Relaxed structures from a DFT study of these cases:
- atomic O on the Si-terminated C49-TiSi2(021) surface; axes a < c < b, 1.2 O atoms/nm²
- subsurface interstitial O under the Si-terminated C49-TiSi2(021) surface; axes a < c < b, 1.2 O atoms/nm²
- inward diffusion of O at the Si-terminated C49-TiSi2(021) surface; axes a < c < b, 1.2 O atoms/nm²
- outward diffusion of O at the Si-terminated C49-TiSi2(021) surface; axes a < c < b, 1.2 O atoms/nm²
- the transition state for diffusion of O into the Si-terminated C49-TiSi2(021) surface; axes a < c < b, 1.2 O atoms/nm²

They can include metastable forms, forms that only their symmetry keeps from distorting, and reference structures, such as a clean host or a free molecule. Many lattices were held, and may come from another functional. Learned potentials proposed many of the starting structures, and made any amorphous part.

A slab (1 O, 48 Si and 24 Ti atoms), relaxed in rev-vdW-DF2 with the first 24 atoms held:
73
Lattice="9.3262 0 0 -3.2944 8.7249 0 0 0 25.3" pbc="T T F"
Si 5.663 0.383 5.5
Si 7.674 3.291 5.5
Si 0.358 6.2 5.5
Si 3.088 2.163 5.871
Si 5.099 5.072 5.871
Si -2.217 7.98 5.871
Ti 8.273 0.728 6.526
Ti 0.958 3.636 6.526
Ti 2.968 6.545 6.526
Ti 5.544 2.615 6.798
Ti -1.771 5.523 6.798
Ti 0.239 8.431 6.798
Si 1.403 1.179 7.454
Si 3.414 4.087 7.454
Si 5.425 6.996 7.454
Si 6.144 0.051 7.824
Si 8.154 2.959 7.824
Si 0.839 5.868 7.824
Si 4.296 1.328 8.66
Si 6.307 4.237 8.66
Si -1.009 7.145 8.66
Si 9.037 0.2 9.031
Si 1.721 3.109 9.031
Si 3.732 6.017 9.031
Ti 6.914 1.668 9.702
Ti -0.403 4.577 9.704
Ti 1.608 7.484 9.702
Ti 2.173 0.644 10.009
Ti 4.187 3.556 10.009
Ti 6.194 6.464 10.006
Si 0.047 2.115 10.629
Si 2.059 5.026 10.629
Si 4.065 7.935 10.63
Si 4.78 0.994 10.99
Si 6.787 3.906 10.987
Si -0.53 6.813 10.987
Si 2.943 2.264 11.849
Si 4.963 5.172 11.87
Si -2.359 8.072 11.87
Si 7.673 1.149 12.225
Si 0.365 4.046 12.222
Si 2.362 6.958 12.225
Ti -1.763 5.517 12.846
Ti 5.555 2.609 12.852
Ti 0.248 8.423 12.852
Ti 0.81 1.583 13.143
Ti 2.826 4.5 13.143
Ti 4.826 7.41 13.135
Si 5.997 0.153 13.827
Si 8.019 3.072 13.817
Si 0.685 5.954 13.817
Si 3.446 1.916 14.168
Si 5.503 4.814 14.203
Si -1.833 7.693 14.203
Si 8.915 0.248 15.017
Si 1.617 3.181 14.998
Si 3.644 6.113 15.017
Si 6.301 2.137 15.406
Si 0.953 7.892 15.406
Si -1.048 5.022 15.514
Ti 2.115 0.654 15.973
Ti 4.156 3.606 15.973
Ti 6.123 6.512 16.021
Ti -0.525 2.518 16.267
Ti 1.48 5.418 16.267
Ti 3.394 8.399 16.463
Si 4.479 1.201 16.964
Si 6.675 3.931 17.056
Si -0.594 6.909 17.055
Si 9.164 0.113 17.334
Si 1.858 3.014 17.324
Si 3.859 5.929 17.334
O 5.633 0.406 17.867

A slab (1 O, 48 Si and 24 Ti atoms), relaxed in rev-vdW-DF2 with the first 24 atoms held:
73
Lattice="9.3262 0 0 -3.2944 8.7249 0 0 0 25.3" pbc="T T F"
Si 5.663 0.383 5.5
Si 7.674 3.291 5.5
Si 0.358 6.2 5.5
Si 3.088 2.163 5.871
Si 5.099 5.072 5.871
Si -2.217 7.98 5.871
Ti 8.273 0.728 6.526
Ti 0.958 3.636 6.526
Ti 2.968 6.545 6.526
Ti 5.544 2.615 6.798
Ti -1.771 5.523 6.798
Ti 0.239 8.431 6.798
Si 1.403 1.179 7.454
Si 3.414 4.087 7.454
Si 5.425 6.996 7.454
Si 6.144 0.051 7.824
Si 8.154 2.959 7.824
Si 0.839 5.868 7.824
Si 4.296 1.328 8.66
Si 6.307 4.237 8.66
Si -1.009 7.145 8.66
Si 9.037 0.2 9.031
Si 1.721 3.109 9.031
Si 3.732 6.017 9.031
Ti 6.914 1.668 9.702
Ti -0.402 4.576 9.702
Ti 1.607 7.486 9.699
Ti 2.174 0.647 10.005
Ti 4.187 3.554 10.008
Ti 6.196 6.461 10.008
Si 0.047 2.117 10.635
Si 2.058 5.026 10.63
Si 4.067 7.932 10.63
Si 4.779 0.996 10.988
Si 6.791 3.902 10.99
Si -0.528 6.81 10.988
Si 2.947 2.261 11.862
Si 4.972 5.159 11.876
Si -2.358 8.077 11.862
Si 7.67 1.146 12.23
Si 0.354 4.053 12.23
Si 2.364 6.962 12.228
Ti 0.24 8.431 12.834
Ti 5.555 2.601 12.857
Ti -1.755 5.517 12.857
Ti 0.807 1.591 13.144
Ti 2.825 4.495 13.121
Ti 4.836 7.403 13.121
Si 5.993 0.148 13.828
Si 8.01 3.059 13.826
Si 0.695 5.975 13.828
Si 3.462 1.9 14.195
Si 5.525 4.777 14.224
Si -1.839 7.724 14.195
Si 8.887 0.258 15.004
Si 1.614 3.228 15.004
Si 3.677 6.055 14.988
Si 0.912 7.967 15.415
Si 6.279 2.09 15.509
Si -1.021 5.021 15.508
Ti 2.074 0.715 15.974
Ti 4.125 3.562 15.996
Ti 6.167 6.516 15.996
Ti -0.52 2.508 16.291
Ti 1.538 5.574 16.338
Ti 3.371 8.226 16.338
Si 4.616 1.079 17.017
Si -0.663 6.934 17.017
Si 6.737 3.94 17.065
Si 9.092 0.071 17.323
Si 1.861 3.103 17.323
Si 4.103 5.76 17.415
O 2.713 6.721 17.658

A slab (1 O, 48 Si and 24 Ti atoms), relaxed in rev-vdW-DF2 with the first 24 atoms held:
73
Lattice="9.3262 0 0 -3.2944 8.7249 0 0 0 25.3" pbc="T T F"
Si 5.663 0.383 5.5
Si 7.674 3.291 5.5
Si 0.358 6.2 5.5
Si 3.088 2.163 5.871
Si 5.099 5.072 5.871
Si -2.217 7.98 5.871
Ti 8.273 0.728 6.526
Ti 0.958 3.636 6.526
Ti 2.968 6.545 6.526
Ti 5.544 2.615 6.798
Ti -1.771 5.523 6.798
Ti 0.239 8.431 6.798
Si 1.403 1.179 7.454
Si 3.414 4.087 7.454
Si 5.425 6.996 7.454
Si 6.144 0.051 7.824
Si 8.154 2.959 7.824
Si 0.839 5.868 7.824
Si 4.296 1.328 8.66
Si 6.307 4.237 8.66
Si -1.009 7.145 8.66
Si 9.037 0.2 9.031
Si 1.721 3.109 9.031
Si 3.732 6.017 9.031
Ti 6.923 1.668 9.705
Ti -0.402 4.577 9.705
Ti 1.607 7.49 9.695
Ti 2.169 0.647 10.001
Ti 4.182 3.554 10.011
Ti 6.193 6.462 10.005
Si 0.057 2.115 10.626
Si 2.061 5.027 10.635
Si 4.068 7.932 10.632
Si 4.787 1.012 10.982
Si 6.789 3.906 10.992
Si -0.52 6.812 11.002
Si 2.968 2.246 11.907
Si 4.959 5.161 11.87
Si -2.365 8.077 11.855
Si 7.679 1.144 12.226
Si 0.355 4.02 12.2
Si 2.367 6.962 12.193
Ti 0.25 8.451 12.823
Ti 5.556 2.612 12.861
Ti -1.757 5.517 12.859
Ti 4.839 7.387 13.147
Ti 0.809 1.584 13.154
Ti 2.816 4.51 13.154
Si 6.068 0.181 13.803
Si 8.02 3.068 13.823
Si 0.702 5.879 13.875
Si 5.489 4.81 14.206
Si -1.901 7.747 14.189
Si 3.512 1.838 14.279
O 0.784 7.478 14.57
Si 8.9 0.273 15.023
Si 1.65 3.144 15.043
Si 3.606 6.085 15.029
Si 6.289 2.083 15.453
Si -0.987 4.997 15.474
Ti 4.16 3.604 16.005
Ti 6.154 6.483 16.007
Ti 2.047 0.687 16.115
Ti -0.546 2.504 16.281
Si 0.932 7.857 16.261
Ti 3.509 8.343 16.333
Ti 1.521 5.277 16.484
Si 6.68 3.958 17.009
Si 4.719 1.26 17.127
Si 3.919 5.909 17.337
Si -0.814 6.617 17.286
Si 9.153 0.1 17.352
Si 1.857 2.924 17.379

A slab (1 O, 48 Si and 24 Ti atoms), relaxed in rev-vdW-DF2 with the first 24 atoms held:
73
Lattice="9.3262 0 0 -3.2944 8.7249 0 0 0 25.3" pbc="T T F"
Si 5.663 0.383 5.5
Si 7.674 3.291 5.5
Si 0.358 6.2 5.5
Si 3.088 2.163 5.871
Si 5.099 5.072 5.871
Si -2.217 7.98 5.871
Ti 8.273 0.728 6.526
Ti 0.958 3.636 6.526
Ti 2.968 6.545 6.526
Ti 5.544 2.615 6.798
Ti -1.771 5.523 6.798
Ti 0.239 8.431 6.798
Si 1.403 1.179 7.454
Si 3.414 4.087 7.454
Si 5.425 6.996 7.454
Si 6.144 0.051 7.824
Si 8.154 2.959 7.824
Si 0.839 5.868 7.824
Si 4.296 1.328 8.66
Si 6.307 4.237 8.66
Si -1.009 7.145 8.66
Si 9.037 0.2 9.031
Si 1.721 3.109 9.031
Si 3.732 6.017 9.031
Ti 6.921 1.673 9.71
Ti -0.406 4.584 9.709
Ti 1.618 7.479 9.696
Ti 2.173 0.647 10.018
Ti 4.175 3.534 9.976
Ti 6.201 6.468 10.028
Si 0.051 2.124 10.641
Si 2.054 5.023 10.625
Si 4.075 7.933 10.637
Si 4.78 0.988 10.965
Si 6.788 3.915 10.999
Si -0.513 6.84 10.989
Si 4.881 5.113 11.787
Si 2.967 2.255 11.879
Si -2.318 8.092 11.944
Si 7.702 1.144 12.24
Si 0.344 4.072 12.238
Si 2.366 6.964 12.225
Ti 5.565 2.562 12.791
Ti 0.292 8.463 12.843
Ti -1.735 5.588 12.855
Ti 2.808 4.495 13.149
Ti 0.826 1.629 13.16
Ti 4.799 7.347 13.157
Si 6.017 0.148 13.82
Si 7.966 3.095 13.835
Si 0.692 5.991 13.845
Si 3.492 1.915 14.248
O 6.019 5.961 14.158
Si 5.241 4.473 14.266
Si -1.603 7.804 14.328
Si 9.004 0.265 14.997
Si 1.625 3.194 15.049
Si 3.461 6.062 15.047
Si 6.275 2.092 15.499
Si -0.979 5.013 15.53
Si 0.987 7.942 15.537
Ti 2.142 0.759 16.112
Ti 6.172 6.566 16.099
Ti 4.05 3.567 16.194
Ti -0.562 2.521 16.259
Ti 1.43 5.441 16.335
Ti 3.518 8.332 16.263
Si 6.656 4.009 16.994
Si 4.737 1.048 17.098
Si -0.622 6.898 17.089
Si 9.153 0.203 17.34
Si 1.76 3.044 17.392
Si 3.846 5.957 17.357

A slab (1 O, 48 Si and 24 Ti atoms), relaxed in rev-vdW-DF2 with the first 24 atoms held:
73
Lattice="9.3262 0 0 -3.2944 8.7249 0 0 0 25.3" pbc="T T F"
Si 5.663 0.383 5.5
Si 7.674 3.291 5.5
Si 0.358 6.2 5.5
Si 3.088 2.163 5.871
Si 5.099 5.072 5.871
Si -2.217 7.98 5.871
Ti 8.273 0.728 6.526
Ti 0.958 3.636 6.526
Ti 2.968 6.545 6.526
Ti 5.544 2.615 6.798
Ti -1.771 5.523 6.798
Ti 0.239 8.431 6.798
Si 1.403 1.179 7.454
Si 3.414 4.087 7.454
Si 5.425 6.996 7.454
Si 6.144 0.051 7.824
Si 8.154 2.959 7.824
Si 0.839 5.868 7.824
Si 4.296 1.328 8.66
Si 6.307 4.237 8.66
Si -1.009 7.145 8.66
Si 9.037 0.2 9.031
Si 1.721 3.109 9.031
Si 3.732 6.017 9.031
Ti 6.908 1.683 9.714
Ti -0.379 4.578 9.684
Ti 1.608 7.498 9.709
Ti 2.157 0.609 9.991
Ti 4.156 3.518 10.025
Ti 6.23 6.483 9.952
Si 0.046 2.107 10.644
Si 2.011 5.039 10.618
Si 4.057 7.946 10.64
Si 4.758 0.999 11.015
Si 6.919 3.937 10.981
Si -0.521 6.803 10.991
Si 2.827 2.118 11.873
Si -2.344 8.054 11.902
O 4.373 4.084 12.006
Si 5.23 5.505 11.951
Si 7.651 1.166 12.244
Si 0.348 4.035 12.245
Si 2.392 6.938 12.242
Ti 5.583 2.659 12.89
Ti -1.727 5.522 12.894
Ti 0.234 8.391 12.869
Ti 0.773 1.554 13.181
Ti 2.733 4.428 13.168
Ti 4.825 7.505 13.225
Si 5.967 0.152 13.839
Si 0.702 5.965 13.849
Si 8.02 3.054 13.87
Si 3.471 1.868 14.213
Si -1.822 7.702 14.269
Si 5.718 4.78 14.443
Si 1.609 3.143 15.037
Si 3.716 6.034 15.006
Si 8.963 0.278 15.089
Si 6.297 2.088 15.501
Si 0.986 7.909 15.508
Si -1.024 5.013 15.577
Ti 4.139 3.571 16.022
Ti 2.132 0.682 16.053
Ti 6.156 6.55 16.155
Ti -0.54 2.525 16.328
Ti 1.508 5.415 16.282
Ti 3.486 8.32 16.284
Si 4.694 1.065 17.055
Si 6.667 3.939 17.098
Si -0.575 6.877 17.099
Si 9.147 0.143 17.405
Si 1.849 3.02 17.354
Si 3.839 5.944 17.352

A slab (1 O, 48 Si and 24 Ti atoms), relaxed in rev-vdW-DF2 with the first 24 atoms held:
73
Lattice="9.3262 0 0 -3.2944 8.7249 0 0 0 25.3" pbc="T T F"
Si 5.663 0.383 5.5
Si 7.674 3.291 5.5
Si 0.358 6.2 5.5
Si 3.088 2.163 5.871
Si 5.099 5.072 5.871
Si -2.217 7.98 5.871
Ti 8.273 0.728 6.526
Ti 0.958 3.636 6.526
Ti 2.968 6.545 6.526
Ti 5.544 2.615 6.798
Ti -1.771 5.523 6.798
Ti 0.239 8.431 6.798
Si 1.403 1.179 7.454
Si 3.414 4.087 7.454
Si 5.425 6.996 7.454
Si 6.144 0.051 7.824
Si 8.154 2.959 7.824
Si 0.839 5.868 7.824
Si 4.296 1.328 8.66
Si 6.307 4.237 8.66
Si -1.009 7.145 8.66
Si 9.037 0.2 9.031
Si 1.721 3.109 9.031
Si 3.732 6.017 9.031
Ti 6.913 1.673 9.703
Ti -0.404 4.574 9.714
Ti 1.614 7.487 9.688
Ti 2.165 0.645 10.007
Ti 4.181 3.557 10.006
Ti 6.192 6.462 10.01
Si 0.046 2.103 10.632
Si 4.102 7.973 10.592
Si 2.049 5.024 10.659
Si 4.786 0.976 10.999
Si 6.782 3.893 10.993
Si -0.577 6.824 10.978
Si 2.956 2.25 11.867
Si 4.967 5.149 11.888
Si -2.383 8.068 11.903
Si 2.505 6.932 12.118
Si 7.665 1.157 12.232
Si 0.351 4.034 12.216
Ti 0.138 8.548 12.831
Ti 5.532 2.612 12.861
Ti -1.827 5.48 12.885
Ti 2.866 4.395 13.145
Ti 0.797 1.579 13.164
O 1.185 6.913 13.212
Ti 4.789 7.404 13.154
Si 7.995 3.049 13.85
Si 6.034 0.241 13.87
Si 0.57 5.582 14.046
Si 3.468 1.889 14.249
Si 5.45 4.788 14.244
Si -1.805 7.654 14.27
Si 8.914 0.243 15.012
Si 3.555 6.053 15.011
Si 1.615 3.159 15.051
Si 6.259 2.111 15.504
Si -1.168 5.004 15.656
Si 0.891 7.956 15.845
Ti 2.059 0.683 16.047
Ti 6.064 6.495 16.047
Ti 4.098 3.585 16.059
Ti -0.573 2.504 16.311
Ti 3.44 8.33 16.293
Ti 1.412 5.399 16.405
Si 6.58 3.91 17.138
Si 4.704 1.176 17.154
Si -0.788 6.841 17.196
Si 9.103 0.116 17.335
Si 3.81 5.93 17.341
Si 1.803 2.993 17.369

A slab (1 O, 48 Si and 24 Ti atoms), relaxed in rev-vdW-DF2 with the first 24 atoms held:
73
Lattice="9.3262 0 0 -3.2944 8.7249 0 0 0 25.3" pbc="T T F"
Si 5.663 0.383 5.5
Si 7.674 3.291 5.5
Si 0.358 6.2 5.5
Si 3.088 2.163 5.871
Si 5.099 5.072 5.871
Si -2.217 7.98 5.871
Ti 8.273 0.728 6.526
Ti 0.958 3.636 6.526
Ti 2.968 6.545 6.526
Ti 5.544 2.615 6.798
Ti -1.771 5.523 6.798
Ti 0.239 8.431 6.798
Si 1.403 1.179 7.454
Si 3.414 4.087 7.454
Si 5.425 6.996 7.454
Si 6.144 0.051 7.824
Si 8.154 2.959 7.824
Si 0.839 5.868 7.824
Si 4.296 1.328 8.66
Si 6.307 4.237 8.66
Si -1.009 7.145 8.66
Si 9.037 0.2 9.031
Si 1.721 3.109 9.031
Si 3.732 6.017 9.031
Ti 6.92 1.67 9.689
Ti -0.412 4.587 9.701
Ti 1.584 7.479 9.704
Ti 2.172 0.643 10.02
Ti 4.173 3.553 10.026
Ti 6.181 6.459 10.01
Si 0.128 2.176 10.569
Si 2.045 5.019 10.642
Si 4.045 7.93 10.625
Si 4.742 0.988 10.987
Si 6.771 3.897 11.006
Si -0.565 6.81 10.995
Si 2.947 2.24 11.914
Si 4.937 5.174 11.879
Si -2.399 8.072 11.902
Si 7.831 1.271 12.05
Si 0.328 4.08 12.249
Si 2.291 6.922 12.225
Ti 5.56 2.58 12.879
Ti -1.807 5.536 12.87
Ti 0.152 8.393 12.876
O 6.69 0.664 13.131
Ti 4.745 7.44 13.144
Ti 0.786 1.599 13.157
Ti 2.788 4.468 13.162
Si 7.988 3.097 13.85
Si 0.64 5.974 13.885
Si 5.415 4.802 14.219
Si 2.333 8.602 14.178
Si 3.481 1.828 14.275
Si -1.87 7.695 14.266
Si 1.59 3.158 15.028
Si 3.546 6.124 15.014
Si 8.871 0.243 15.055
Si -1.092 4.992 15.477
Si 6.207 2.107 15.615
Ti 4.069 3.605 16.045
Ti 6.058 6.474 16.034
Si 0.768 7.893 15.98
Ti 2.001 0.694 16.069
Ti -0.592 2.511 16.313
Ti 1.402 5.389 16.331
Ti 3.383 8.332 16.442
Si 6.652 3.987 17.093
Si 4.581 1.196 17.223
Si -0.871 6.677 17.231
Si 3.782 5.915 17.338
Si 9.096 0.101 17.379
Si 1.783 3.005 17.352

A slab (1 O, 48 Si and 24 Ti atoms), relaxed in rev-vdW-DF2 with the first 24 atoms held:
73
Lattice="9.3262 0 0 -3.2944 8.7249 0 0 0 25.3" pbc="T T F"
Si 5.663 0.383 5.5
Si 7.674 3.291 5.5
Si 0.358 6.2 5.5
Si 3.088 2.163 5.871
Si 5.099 5.072 5.871
Si -2.217 7.98 5.871
Ti 8.273 0.728 6.526
Ti 0.958 3.636 6.526
Ti 2.968 6.545 6.526
Ti 5.544 2.615 6.798
Ti -1.771 5.523 6.798
Ti 0.239 8.431 6.798
Si 1.403 1.179 7.454
Si 3.414 4.087 7.454
Si 5.425 6.996 7.454
Si 6.144 0.051 7.824
Si 8.154 2.959 7.824
Si 0.839 5.868 7.824
Si 4.296 1.328 8.66
Si 6.307 4.237 8.66
Si -1.009 7.145 8.66
Si 9.037 0.2 9.031
Si 1.721 3.109 9.031
Si 3.732 6.017 9.031
Ti 6.918 1.67 9.705
Ti -0.395 4.571 9.707
Ti 1.608 7.479 9.705
Ti 2.177 0.652 10.014
Ti 4.181 3.55 10.014
Ti 6.194 6.463 10.005
Si 0.057 2.121 10.645
Si 2.057 5.014 10.645
Si 4.066 7.935 10.623
Si 4.773 0.999 10.979
Si 6.788 3.913 10.982
Si -0.536 6.809 10.982
Si 2.939 2.267 11.883
Si 4.948 5.167 11.861
Si -2.359 8.088 11.861
Si 7.682 1.146 12.213
Si 0.362 4.048 12.25
Si 2.369 6.95 12.214
Ti 5.554 2.622 12.817
Ti 0.236 8.42 12.817
Ti -1.75 5.508 12.856
Ti 4.833 7.405 13.11
Ti 0.818 1.618 13.208
Ti 2.797 4.481 13.208
Si 5.989 0.158 13.771
Si 7.99 3.054 13.819
Si 0.692 5.988 13.82
Si 3.513 1.87 14.191
Si 5.512 4.818 14.18
Si -1.834 7.684 14.18
Si 8.921 0.195 14.987
Si 3.696 6.128 14.987
Si 1.734 3.1 15.287
Si 6.198 2.089 15.416
Si 0.962 8.006 15.416
Si -1.057 5.029 15.487
Ti 2.081 0.609 15.959
Ti 4.187 3.655 15.959
Ti 6.176 6.476 16.032
Ti 3.432 8.373 16.21
Ti -0.687 2.38 16.264
Ti 1.553 5.619 16.263
O 0.351 4.056 16.378
Si 6.602 3.894 17.003
Si -0.583 6.991 17.003
Si 4.635 1.096 17.084
Si 9.105 0.064 17.318
Si 3.883 6 17.318
Si 2.675 2.45 17.709

A slab (1 O, 48 Si and 24 Ti atoms), relaxed in rev-vdW-DF2 with the first 24 atoms held:
73
Lattice="9.3262 0 0 -3.2944 8.7249 0 0 0 25.3" pbc="T T F"
Si 5.663 0.383 5.5
Si 7.674 3.291 5.5
Si 0.358 6.2 5.5
Si 3.088 2.163 5.871
Si 5.099 5.072 5.871
Si -2.217 7.98 5.871
Ti 8.273 0.728 6.526
Ti 0.958 3.636 6.526
Ti 2.968 6.545 6.526
Ti 5.544 2.615 6.798
Ti -1.771 5.523 6.798
Ti 0.239 8.431 6.798
Si 1.403 1.179 7.454
Si 3.414 4.087 7.454
Si 5.425 6.996 7.454
Si 6.144 0.051 7.824
Si 8.154 2.959 7.824
Si 0.839 5.868 7.824
Si 4.296 1.328 8.66
Si 6.307 4.237 8.66
Si -1.009 7.145 8.66
Si 9.037 0.2 9.031
Si 1.721 3.109 9.031
Si 3.732 6.017 9.031
Ti 6.915 1.664 9.702
Ti -0.401 4.576 9.704
Ti 1.613 7.484 9.702
Ti 2.173 0.647 10.009
Ti 4.183 3.555 10.009
Ti 6.197 6.461 10.005
Si 0.048 2.117 10.632
Si 2.058 5.024 10.632
Si 4.072 7.931 10.633
Si 4.776 0.996 10.985
Si 6.785 3.901 10.984
Si -0.525 6.816 10.984
Si 2.955 2.255 11.878
Si 4.962 5.167 11.866
Si -2.354 8.074 11.867
Si 7.671 1.145 12.225
Si 0.354 4.054 12.227
Si 2.366 6.961 12.225
Ti 5.545 2.608 12.843
Ti -1.76 5.515 12.834
Ti 0.246 8.433 12.844
Ti 0.81 1.586 13.145
Ti 2.823 4.498 13.145
Ti 4.834 7.404 13.155
Si 5.992 0.156 13.805
Si 7.999 3.063 13.812
Si 0.688 5.976 13.812
Si 3.48 1.893 14.225
Si 5.5 4.782 14.198
Si -1.804 7.707 14.198
Si 8.961 0.278 15.007
Si 1.621 3.178 15.006
Si 3.632 6.061 15.007
Si 6.262 2.111 15.477
Si -1.024 5.006 15.457
Si 0.965 7.938 15.477
Ti 2.113 0.66 16.043
Ti 4.15 3.607 16.042
Ti 6.169 6.481 15.954
Ti 3.468 8.349 16.239
Ti -0.555 2.52 16.263
Ti 1.467 5.445 16.264
Si 4.692 1.055 17.039
Si 6.7 3.974 17.019
Si -0.624 6.87 17.02
Si 1.838 3.027 17.326
Si 9.162 0.161 17.405
Si 3.812 5.915 17.404
O 5.009 7.284 17.597

A slab (1 O, 48 Si and 24 Ti atoms), relaxed in rev-vdW-DF2 with the first 24 atoms held:
73
Lattice="9.3262 0 0 -3.2944 8.7249 0 0 0 25.3" pbc="T T F"
Si 5.663 0.383 5.5
Si 7.674 3.291 5.5
Si 0.358 6.2 5.5
Si 3.088 2.163 5.871
Si 5.099 5.072 5.871
Si -2.217 7.98 5.871
Ti 8.273 0.728 6.526
Ti 0.958 3.636 6.526
Ti 2.968 6.545 6.526
Ti 5.544 2.615 6.798
Ti -1.771 5.523 6.798
Ti 0.239 8.431 6.798
Si 1.403 1.179 7.454
Si 3.414 4.087 7.454
Si 5.425 6.996 7.454
Si 6.144 0.051 7.824
Si 8.154 2.959 7.824
Si 0.839 5.868 7.824
Si 4.296 1.328 8.66
Si 6.307 4.237 8.66
Si -1.009 7.145 8.66
Si 9.037 0.2 9.031
Si 1.721 3.109 9.031
Si 3.732 6.017 9.031
Ti 6.915 1.665 9.701
Ti -0.401 4.577 9.705
Ti 1.611 7.49 9.696
Ti 2.173 0.646 9.997
Ti 4.192 3.559 10.015
Ti 6.188 6.456 10.006
Si 0.048 2.115 10.625
Si 2.063 5.028 10.628
Si 4.063 7.926 10.634
Si 4.781 0.997 10.996
Si 6.792 3.901 10.981
Si -0.512 6.823 10.981
Si -2.375 8.074 11.837
Si 2.954 2.258 11.857
Si 4.994 5.161 11.937
Si 7.666 1.149 12.231
Si 0.358 4.051 12.24
Si 2.34 6.95 12.243
Ti -1.744 5.529 12.772
Ti 5.55 2.628 12.861
Ti 0.221 8.438 12.853
Ti 0.819 1.568 13.12
Ti 2.801 4.489 13.125
Ti 4.816 7.408 13.163
Si 5.976 0.164 13.818
Si 8.047 3.005 13.812
Si 0.676 5.954 13.826
Si 3.457 1.919 14.2
Si -1.931 7.798 14.163
Si 5.529 4.796 14.291
O 7.14 5.385 14.864
Si 8.879 0.303 15.025
Si 1.561 3.196 14.968
Si 3.648 6.056 15.026
Si 6.277 2.149 15.442
Si 0.952 7.909 15.421
Ti 2.107 0.687 15.984
Ti 4.1 3.589 16.029
Ti -0.563 2.506 16.314
Si -1.17 4.994 16.26
Ti 1.421 5.435 16.274
Ti 6.014 6.598 16.265
Ti 3.433 8.349 16.278
Si 4.646 1.072 16.989
Si -0.555 7.097 17.176
Si 1.812 3.031 17.291
Si 9.103 0.175 17.369
Si 6.47 3.647 17.362
Si 3.75 5.965 17.37

A slab (1 O, 48 Si and 24 Ti atoms), relaxed in rev-vdW-DF2 with the first 24 atoms held:
73
Lattice="9.3262 0 0 -3.2944 8.7249 0 0 0 25.3" pbc="T T F"
Si 5.663 0.383 5.5
Si 7.674 3.291 5.5
Si 0.358 6.2 5.5
Si 3.088 2.163 5.871
Si 5.099 5.072 5.871
Si -2.217 7.98 5.871
Ti 8.273 0.728 6.526
Ti 0.958 3.636 6.526
Ti 2.968 6.545 6.526
Ti 5.544 2.615 6.798
Ti -1.771 5.523 6.798
Ti 0.239 8.431 6.798
Si 1.403 1.179 7.454
Si 3.414 4.087 7.454
Si 5.425 6.996 7.454
Si 6.144 0.051 7.824
Si 8.154 2.959 7.824
Si 0.839 5.868 7.824
Si 4.296 1.328 8.66
Si 6.307 4.237 8.66
Si -1.009 7.145 8.66
Si 9.037 0.2 9.031
Si 1.721 3.109 9.031
Si 3.732 6.017 9.031
Ti 6.915 1.665 9.713
Ti -0.402 4.577 9.704
Ti 1.615 7.489 9.703
Ti 2.17 0.643 10.012
Ti 4.188 3.559 10.008
Ti 6.193 6.464 10.011
Si 0.049 2.113 10.635
Si 2.068 5.024 10.625
Si 4.077 7.931 10.643
Si 4.775 1.001 10.996
Si 6.777 3.905 10.982
Si -0.522 6.825 10.974
Si 2.946 2.261 11.864
Si 4.973 5.163 11.901
Si -2.342 8.056 11.917
Si 7.673 1.146 12.229
Si 0.374 4.05 12.199
Si 2.368 6.946 12.202
Ti -1.735 5.525 12.781
Ti 5.537 2.639 12.86
Ti 0.228 8.429 12.852
Ti 2.82 4.497 13.139
Ti 0.814 1.593 13.157
Ti 4.836 7.386 13.182
Si 5.983 0.125 13.794
Si 8.025 3.099 13.8
Si 0.696 5.971 13.781
Si 3.457 1.914 14.209
Si 5.615 4.856 14.332
Si -1.822 7.619 14.302
Si 8.928 0.294 15.028
Si 1.609 3.186 15.01
Si 3.655 6.04 15.043
Si 6.314 2.043 15.254
Si -1.098 5.049 15.388
Si 0.977 7.876 15.414
Ti 2.122 0.7 16.041
O 6.537 4.837 15.96
Ti 4.121 3.582 16.064
Ti -0.563 2.523 16.236
Ti 1.399 5.442 16.236
Ti 3.448 8.34 16.245
Ti 5.979 6.735 16.299
Si 4.528 1.01 17.023
Si -0.626 6.968 16.998
Si 1.823 3.07 17.34
Si 9.125 0.292 17.4
Si 3.713 5.936 17.395
Si 6.399 2.279 17.595

A slab (1 O, 48 Si and 24 Ti atoms), relaxed in rev-vdW-DF2 with the first 24 atoms held:
73
Lattice="9.3262 0 0 -3.2944 8.7249 0 0 0 25.3" pbc="T T F"
Si 5.663 0.383 5.5
Si 7.674 3.291 5.5
Si 0.358 6.2 5.5
Si 3.088 2.163 5.871
Si 5.099 5.072 5.871
Si -2.217 7.98 5.871
Ti 8.273 0.728 6.526
Ti 0.958 3.636 6.526
Ti 2.968 6.545 6.526
Ti 5.544 2.615 6.798
Ti -1.771 5.523 6.798
Ti 0.239 8.431 6.798
Si 1.403 1.179 7.454
Si 3.414 4.087 7.454
Si 5.425 6.996 7.454
Si 6.144 0.051 7.824
Si 8.154 2.959 7.824
Si 0.839 5.868 7.824
Si 4.296 1.328 8.66
Si 6.307 4.237 8.66
Si -1.009 7.145 8.66
Si 9.037 0.2 9.031
Si 1.721 3.109 9.031
Si 3.732 6.017 9.031
Ti 6.915 1.668 9.718
Ti -0.386 4.565 9.698
Ti 1.609 7.483 9.718
Ti 2.16 0.642 10.004
Ti 4.184 3.568 10.005
Ti 6.193 6.465 9.997
Si 4.074 7.931 10.636
Si 0.056 2.112 10.651
Si 2.067 5.022 10.652
Si 4.733 1.023 10.949
Si 6.822 3.926 10.974
Si -0.535 6.772 10.974
Si 2.936 2.268 11.858
Si 4.987 5.171 11.882
Si -2.348 8.052 11.885
Si 7.699 1.143 12.253
Si 0.377 4.043 12.253
Si 2.381 6.941 12.256
Ti 5.624 2.717 12.827
Ti 0.17 8.322 12.816
Ti -1.728 5.496 12.875
Ti 4.843 7.401 13.14
Ti 0.84 1.578 13.164
Ti 2.844 4.476 13.161
O 4.88 0.915 13.576
Si 8.039 3.028 13.874
Si 0.745 5.969 13.877
Si 6.239 0.028 14.07
Si 3.474 1.898 14.216
Si 5.531 4.811 14.235
Si -1.81 7.669 14.237
Si 1.615 3.186 15.029
Si 3.66 6.062 15.043
Si 8.981 0.25 15.05
Si -0.999 4.994 15.502
Si 6.376 2.168 15.68
Si 0.957 7.82 15.692
Ti 2.142 0.661 16.015
Ti 4.165 3.58 16.011
Ti 6.174 6.481 16.064
Ti -0.469 2.52 16.356
Ti 1.502 5.372 16.356
Ti 3.522 8.316 16.396
Si 4.646 1.096 17.033
Si 6.79 4.05 17.154
Si -0.661 6.765 17.158
Si 1.913 2.978 17.35
Si 9.222 0.106 17.367
Si 3.892 5.883 17.361
